Computed values

(0001) surface of fluorinated α-Al2O3, 15.3 F atoms/nm², ligand transfer F* + Ga(NMe2)3 → NMe2* + GaF(NMe2)2, which hands NMe2 to a top Al atom (originally bonded to 3 O and 3 F), A = 1.37 nm² per surface cell
functional: RPBE//r2SCAN+rVV10
remark: not checked against measurements
binding energy of the reactant on the surface before reaction (negative if bound): 0.50 eV
energy change of reaction at infinite separation of reactants and products, using the lowest-energy form of the surface found: 1.87 eV

(101) surface of α-cristobalite SiO2 with 4.9 Q³ silanols per nm², reaction O-Ge(OEt)3* + Te(SiMe3)2 → O-Ge(OEt)2(Te(SiMe3))* + SiMe3(OEt) (ligand swap with a co-reactant; following O-H* + Ge(OEt)4 → O-Ge(OEt)3* + EtOH; the grafted Ge is bonded to one O of the surface), lateral cell size 1.63 nm²
functional: rev-vdW-DF2//r2SCAN+rVV10
remark: not checked against measurements
reactant Ead (negative for exothermic adsorption): -0.63 eV
reaction energy with reactants and products at infinite separation: -0.80 eV
net energy change from isolated reactants to isolated products at the most favorable site examined: -0.92 eV
E(adsorbed products before desorption) − E(separated reactants): -1.37 eV
volatile by-product desorption energy: 0.57 eV

hydroxylated bixbyite In2O3(111) with 3.4 bridging OH/nm², reaction O-H* + SiH3(NiPr2) → O-SiH3* + HNiPr2 (first ligand exchange), lateral cell area of 1.78 nm²
functional: r2SCAN+rVV10
remark: not checked against measurements
pre-reaction adsorption energy, negative when bound: -0.95 eV
energy of the separated products relative to the separated reactants: -0.01 eV
reaction energy for the lowest-energy site found, between separated reactants and separated products: -0.96 eV
energy of reaction from isolated reactants to adsorbed products, before any product desorbs: -1.28 eV
energy of desorption of the gaseous product: 1.27 eV

NH2/NH-terminated β-Si3N4(0001) (6.0 and 6.0 nm⁻², respectively), reaction N-H* + Al(NMe2)3 → N-Al(NMe2)2* + HNMe2 (first ligand exchange), lateral cell size 1.50 nm²
functional: rev-vdW-DF2//r2SCAN+rVV10
remark: not checked against measurements
reactant Ead (negative for exothermic adsorption): -1.22 eV
reaction energy with reactants and products at infinite separation: -0.27 eV
net energy change from isolated reactants to isolated products at the most favorable site examined: -0.94 eV
E(adsorbed products before desorption) − E(separated reactants): -1.71 eV
volatile by-product desorption energy: 1.44 eV

Ge(100)-(2×1):H with one H per dimer atom, etch step (*Ge)2(*GeH)Ge(CH3) + HCl(g) → (*Ge)2GeCl(CH3) + *GeH2 (HCl breaking the Ge-Ge dimer bond), 1.28 nm² slab model
functional: HSE06-D3(BJ)//r2SCAN+rVV10 with a ωB97M-V cluster correction
remark: not checked against measurements
initial-state adsorption energy Ead (negative for binding): -0.15 eV
reaction energy from separated reactants to product: -0.51 eV

bare monoclinic WO3(001), reaction N2H4 → NHNH2* + H* (dissociative adsorption), lateral cell area of 1.08 nm²
functional: RPBE//r2SCAN+rVV10
remark: not checked against measurements
pre-reaction adsorption energy, negative when bound: -0.60 eV

clean InAs(110), reaction NH3(g) → NH2* + H* (dissociative adsorption; NH2 goes to the In atom and H to the As atom) at two bonded surface atoms (bare In and bare As), 1.57 nm² cell
functional: HSE06-D3(BJ)//r2SCAN+rVV10
remark: not checked against measurements
pre-reaction adsorption energy, negative when bound: -1.16 eV
reaction energy relative to the separated reactants: 0.58 eV

H-terminated Si(111) (one H per surface Si atom), etch step (*Si)3Si(OCH3) + HF(g) → (*Si)2SiF(OCH3) + *SiH (HF breaking the Si-Si back bond), 1.15 nm² slab model
functional: HSE06-D3(BJ)//r2SCAN+rVV10 with a ωB97M-V cluster correction
remark: not checked against measurements
initial-state adsorption energy Ead (negative for binding): -0.40 eV
reaction energy from separated reactants to product: -0.57 eV

clean Sc2O3(111), bixbyite (D5_3) structure, ligand transfer O* + SO2Cl2 → O-SO2Cl* + Cl*, which hands Cl to a top Sc atom (originally bonded to 5 O), A = 1.67 nm² per surface cell
functional: RPBE//r2SCAN+rVV10
remark: not checked against measurements
binding energy of the reactant on the surface before reaction (negative if bound): 0.06 eV

bare monoclinic HfO2(-111), reaction Sn(NMe2)4 → Sn(NMe2)3* + NMe2* (dissociative adsorption), 1.31 nm² cell
functional: HSE06-D3(BJ)//r2SCAN+rVV10
remark: not checked against measurements
pre-reaction adsorption energy, negative when bound: -3.51 eV
reaction energy relative to the separated reactants: -3.02 eV
reaction energy ΔE, separated reactants → product, at the most favorable site found: -3.83 eV

NH2/H-terminated GaN(10-10) (one NH2 per surface Ga, one H per surface N), reaction N-GaCl2* + NH3 → N-GaCl(NH2)* + HCl (co-reactant's ligand exchange; following N-H* + GaCl3 → N-GaCl2* + HCl; the grafted Ga is bonded to one N and one NH2 of the surface), lateral cell size 0.99 nm²
functional: r2SCAN+rVV10
remark: not checked against measurements
reactant Ead (negative for exothermic adsorption): -0.48 eV
reaction energy with reactants and products at infinite separation: 1.07 eV
net energy change from isolated reactants to isolated products at the most favorable site examined: 0.99 eV
E(adsorbed products before desorption) − E(separated reactants): -0.53 eV
volatile by-product desorption energy: 1.60 eV

Al-adatom (2 × 2) structure of the clean AlN(0001) surface, reaction B(C2H5)3(g) → B(C2H5)2* + C2H5* (dissociative adsorption; B(C2H5)2 goes to the Al adatom and C2H5 to the Al rest atom) at an adatom and the nearest rest atom (bare Al and bare Al), lateral cell size 1.00 nm²
functional: r2SCAN+rVV10
remark: not checked against measurements
reactant Ead (negative for exothermic adsorption): -1.40 eV
reaction energy relative to the separated reactants: -1.13 eV

a-Si2N2O with coverages of 1.7 nm⁻² for NH2, 3.4 nm⁻² for OH and 3.4 nm⁻² for NH, etch step (*N)(*O)2Si(OH) + H2O(g) → (*O)2Si(OH)2 + *NH (H2O breaking the Si-N back bond), surface Si with pre-reaction bonds to O of 1.62, 1.63 and 1.63 Å and to N of 1.71 Å, of which the 1.71 Å one breaks, lateral cell area 1.18 nm²
functional: r2SCAN+rVV10
remark: not checked against measurements; one patch of a glass that a learned potential made; one site of one small amorphous model; the surface is metastable, as it has a lower form
initial-state adsorption energy Ead (negative for binding): -1.01 eV
ΔE_rxn (separated reactants → product, best site found): -0.48 eV

otherwise H-covered diamond(110), reaction C2H2(g) → C2H2* (addition to dangling bonds; one C atom bonds to the bare site) at a bare C atom, a neighbouring C bears H, 1.07 nm² cell
functional: rev-vdW-DF2//r2SCAN+rVV10
remark: not checked against measurements
reactant Ead (negative for exothermic adsorption): -0.24 eV
reaction energy relative to the separated reactants: -0.42 eV

fluorinated wurtzite ZnO(0001) (5.6 bridging F nm⁻²), etch step *ZnF2 + HF(g) → *ZnF2-F + H (on 1 O), where F is shared with Zn and Zn (HF splitting its H-F bond), 1.08 nm² slab model
functional: rev-vdW-DF2//r2SCAN+rVV10
remark: not checked against measurements; the polar slab has an unscreened field
initial-state adsorption energy Ead (negative for binding): -0.90 eV
reaction energy from separated reactants to product: -0.68 eV

H-covered 3C-SiC(001)-2×1, reaction SiH2Cl2(g) + H* → SiH2Cl* + HCl(g) (exchange with a surface group; the two bonds swap partners) at a surface Si atom, 1.52 nm² cell
functional: r2SCAN+rVV10
remark: not checked against measurements
pre-reaction adsorption energy, negative when bound: -0.31 eV
energy of the separated products relative to the separated reactants: 0.85 eV
energy of reaction from isolated reactants to adsorbed products, before any product desorbs: 0.78 eV
energy of desorption of the gaseous product: 0.07 eV

Cl-covered Ge(001)-2×1, reaction Si2H6(g) + Cl* → SiH3* + SiH3Cl(g) (exchange with a surface group; the two bonds swap partners) at a surface Sn atom next to Ge, 2.56 nm² cell
functional: HSE06-D3(BJ)//r2SCAN+rVV10
remark: not checked against measurements
pre-reaction adsorption energy, negative when bound: -0.42 eV
energy of the separated products relative to the separated reactants: -0.74 eV
energy of reaction from isolated reactants to adsorbed products, before any product desorbs: -0.89 eV
energy of desorption of the gaseous product: 0.15 eV

hydroxylated monoclinic ZrO2(001), with 7.5 bridging OH per nm², etch step HF(g) → F (on 1 Zr) + H (on 1 O) (HF splitting its H-F bond, starting over Zr and O), 1.07 nm² cell
functional: RPBE//r2SCAN+rVV10
remark: not checked against measurements
initial-state adsorption energy Ead (negative for binding): -0.29 eV
reaction energy from separated reactants to product: -0.85 eV

clean Si0.5Ge0.5(001)-2×1, strained to the lattice of Si (−2.0%), reaction Si2H6(g) → Si2H5* + H* (dissociative adsorption; Si2H5 goes to the Ge atom and H to the Si atom) at the two atoms of one dimer (bare Si and bare Ge), 2.36 nm² cell
functional: rev-vdW-DF2//r2SCAN+rVV10
remark: not checked against measurements; one random arrangement of the alloy
pre-reaction adsorption energy, negative when bound: -0.56 eV
reaction energy relative to the separated reactants: -1.81 eV

clean GaSb(110), reaction Ga(C2H5)3(g) → Ga(C2H5)2* + C2H5* (dissociative adsorption; Ga(C2H5)2 goes to the Sb atom and C2H5 to the Ga atom) at two bonded surface atoms (bare Ga and bare Sb), 1.58 nm² cell
functional: rev-vdW-DF2//r2SCAN+rVV10
remark: not checked against measurements
pre-reaction adsorption energy, negative when bound: -0.97 eV
reaction energy relative to the separated reactants: -1.18 eV

Ru(0001), with a quarter layer of O in hcp hollows (2×2), reaction Si2Cl6 → SiCl3* + SiCl3* (dissociative adsorption; SiCl3 = trichlorosilyl), 1.01 nm² cell
functional: r2SCAN+rVV10
remark: not checked against measurements; a more strongly bound state lies off this path
pre-reaction adsorption energy, negative when bound: -1.73 eV

LiF(100) slab, ligand transfer F* + BCl3 → Cl* + BFCl2, which hands Cl to a top Li atom (originally bonded to 5 F), A = 1.18 nm² per surface cell
functional: RPBE//r2SCAN+rVV10
remark: not checked against measurements
binding energy of the reactant on the surface before reaction (negative if bound): 0.08 eV
ΔE (separated reactants → separated products): -0.09 eV
energy of reaction from the isolated reactants to the adsorbed products, without desorption: 0.04 eV
ΔE_des of the gaseous product: -0.12 eV

α-AlF3(01-12) at its fivefold-coordinated site, ligand transfer F* + In(CH3)3 → CH3* + InF(CH3)2, which hands CH3 to a top Al atom (originally bonded to 5 F), A = 1.92 nm² per surface cell
functional: rev-vdW-DF2//r2SCAN+rVV10
remark: not checked against measurements
binding energy of the reactant on the surface before reaction (negative if bound): -1.59 eV
ΔE (separated reactants → separated products): 1.39 eV
energy of reaction from the isolated reactants to the adsorbed products, without desorption: -1.01 eV
ΔE_des of the gaseous product: 2.40 eV

TiN(100) at zero adsorbate coverage, etch step O2(g) → 2 O (each on 1 Ti) (O2 breaking its O-O bond), A = 1.16 nm² per surface cell
functional: RPBE//r2SCAN+rVV10
remark: not checked against measurements
binding energy of the reactant on the surface before reaction (negative if bound): -2.41 eV
reaction energy from the separated reactants to the product: -5.39 eV

clean Pt(111), reaction W(CO)6 → W(CO)5* + CO* (dissociative adsorption), lateral cell area of 1.07 nm²
functional: rev-vdW-DF2//r2SCAN+rVV10
remark: not checked against measurements; its electronic state is in doubt
pre-reaction adsorption energy, negative when bound: -2.11 eV
reaction energy relative to the separated reactants: -3.12 eV
reaction energy ΔE, separated reactants → product, at the most favorable site found: -3.30 eV

bare RuO2(110), reaction N2H4 → NHNH2* + H* (dissociative adsorption), 1.18 nm² cell
functional: r2SCAN+rVV10
remark: not checked against measurements; r2SCAN+rVV10's magnetism here may be an artefact
pre-reaction adsorption energy, negative when bound: -2.57 eV
reaction energy relative to the separated reactants: -2.52 eV

GaAs(100)(2×2) whose outermost As dimers each bear a single H, etch step *AsH + HI(g) → I (on 2 Ga) + *AsH-H (HI splitting its H-I bond), A = 1.28 nm² per surface cell
functional: RPBE//r2SCAN+rVV10
remark: not checked against measurements
binding energy of the reactant on the surface before reaction (negative if bound): 0.14 eV
reaction energy from the separated reactants to the product: -0.49 eV